First-principles data

N substituting for O, with H added, near the a-Al2O3/a-InGa3Zn2O8 interface, 0.2 angstroms inside the InGa3Zn2O8 (amorphous) from interface 1 / TASK (remark: one site in one model; a metastable level in HSE06; the passivant doesn't stay bonded at the defect; a nearby site is lower; a lower state of another sort isn't counted; includes a wider rearrangement of the stack; an unsure charge correction; its depth differs with its charge; the same calculation in HSE06 missed its lab check) / ε(+4/+3) − E_VBM, a-InGa3Zn2O8: 1.25 eV